Calculated properties

| Formula | System | Functional | Remark | Result |
|---|---|---|---|---|
| TiN(111) with the next layer's N sites all occupied by O, H on one in three O, and the product of MoF6 reacting at O-H* to give O-MoF5* and HF | reaction MoF5* + H2 → MoHF4* + HF, 0.93 nm² supercell, gas pressure 10 Pa | transition-state theory on r²SCAN+rVV10 | not checked against measurements | Arrhenius activation energy of the reaction from the adsorbed state at 250 °C 1.45 eV; log10 of the forward prefactor in s⁻¹ at 250 °C, with the adsorbed state as the initial state 9.6; common logarithm of the forward reaction rate coefficient (per second, from the adsorbed state) at 250 °C -4.4; log10 of the backward rate constant (s⁻¹) at 250 °C 7.5; log10 of the probability of reaction per gas-surface collision at 250 °C -16.7 |
| amorphous SiO2 film surface with an areal OH density of 4.1/nm² | reaction C2H6ClSi* + H2 → C2H7ClSi + H* at a full inhibitor layer of dichlorodimethylsilane (bound by SiMe2Cl2 + H* → SiC2H6Cl* + HCl; 2.8 per nm²), 1.45 nm² supercell, gas pressure 10 Pa | transition-state theory on rev-vdW-DF2//r²SCAN+rVV10 | r2SCAN+rVV10 missed its lab check on layers' densities and losses; one patch of a glass that a learned potential made; the slab has a lower form | Arrhenius activation energy of the reaction from the adsorbed state at 250 °C 2.48 eV; common logarithm of the forward reaction rate coefficient (per second, from the adsorbed state) at 250 °C -14.0; log10 of the backward rate constant (s⁻¹) at 250 °C -2.1; log10 of the probability of reaction per gas-surface collision at 250 °C -26.8 |
| amorphous HfO2 with 6.7 × 10¹⁴ F atoms/cm² | reaction Hf(NMe2)4 → Hf(NMe2)3* + NMe2* (Hf(NMe2)4 = tetrakis(dimethylamido)hafnium), 1.19 nm² supercell, gas pressure 10 Pa | transition-state theory on r²SCAN+rVV10 | this method missed its lab check on sticking probabilities; a lower path may exist; one patch of a glass that a learned potential made; the saddle may be that of another motion; the slab has a lower form | Arrhenius activation energy of the reaction from the adsorbed state at 250 °C 1.33 eV; log10 of the forward prefactor in s⁻¹ at 250 °C, with the adsorbed state as the initial state 15.4; common logarithm of the forward reaction rate coefficient (per second, from the adsorbed state) at 250 °C 2.6; log10 of the backward rate constant (s⁻¹) at 250 °C -0.1; log10(r_fwd / s⁻¹) per site at 250 °C, reverse reaction neglected 2.6 |